Computed values

crystal & system & theory & remark & result \\
\hline
vacant N site near the junction of Si3N4 with the (001) surface of Si & in a-Si3N4 2.4 Å from interface 1, at a site bound to 3 Si, Fermi energy at the Si valence-band edge, against the isolated N2 molecule & HSE06 hybrid DFT & one site in one model; includes a wider rearrangement of the stack; not converged with the cell's size; not checked against measurements & defect formation energy in charge state +1 2.81 eV \\
Ge–H bond oxidation in GeH(GeH3)(OH)-H (germanium cluster model) by aqueous peracetic acid (PAA) & oxidation by a one-step mechanism, 1 mol dm⁻³ etchant, 3 explicit water molecules added & LC-ωPBE-D3(BJ)/SMD//B3LYP-D4 & this method missed its lab check & Gibbs free energy of the reactant complex relative to the separated reactants at 25 °C 18.1 kJ mol⁻¹; Gibbs energy of activation Δ‡G from separate reactants (T = 25 °C, making Ge–O and H–O, breaking Ge–H and O–O, transferring 2 H) 143.9 kJ mol⁻¹; G(product complex) − G(separated reactants) at 25 °C -366.0 kJ mol⁻¹ \\
CoCp2 adsorbed on bare monoclinic HfO2(-111) & coverage 0.76 per nm², intact & r2SCAN+rVV10 & - & E_def(surface) 0.16 eV; adsorbate contribution to the deformation energy 0.03 eV; interaction energy (E_int) of the distorted fragments, adsorbate and surface -1.31 eV; E_ads,nl (nonlocal dispersion part of the adsorption energy) -0.53 eV \\
0.5 ML O(3-fold hollow)/Mo(110)-(2×1) & C atom (bonded to 3 H and Hf, and to 2 Mo of the surface) of intact adsorbed HfCp2Me2, coverage 0.89 × 10¹⁴ cm⁻² & PBEsol ΔSCF on r2SCAN+rVV10 geometries & its lab check passed, but had no case like this; at best metastable, as a reacted form is lower & Fermi-referenced C 1s XPS binding energy calibrated to a single measured peak 284.57 eV \\